GeZnO2 (P2_1/m) was studied in rSCAN, where its hole conductivity effective mass (directional harmonic mean) equals 1.260 m0.
Within PBE, Al2SbBi (Pm) (Pm order with 44% unlike pairs) is found to have a hole conductivity effective mass (directional harmonic mean) of 0.087 m0.
AlGa5N6 (R3) (+0.5% [0001] uniaxial strain) was studied in r2SCAN, where its hole conductivity effective mass (directional harmonic mean) equals 0.493 m0, its strain energy Es equals 0.287 meV per atom and its σ (uniaxial, tension positive) equals 1.806 GPa.
Within PBEsol, Y2Se2Te (I-4m2) is found to have a hole conductivity effective mass (directional harmonic mean) of 0.972 m0.
GeO (germanium monoxide) (Pmn2_1) was studied in PBE, where its hole conductivity effective mass (directional harmonic mean) equals 0.480 m0.
Zr3SiO8 (Pmmm) (cell parameters taken from Zr3TiO8) was studied in r2SCAN, where its hole conductivity effective mass (directional harmonic mean) equals 0.987 m0.
Within PBE, InGa2P3 (Cm) (+2.25% uniaxial strain along [100]) is found to have a hole conductivity effective mass (directional harmonic mean) of 0.241 m0.
Within LAK, Sn2SiGeO8 (Imm2) is found to have a hole conductivity effective mass (directional harmonic mean) of 1.441 m0.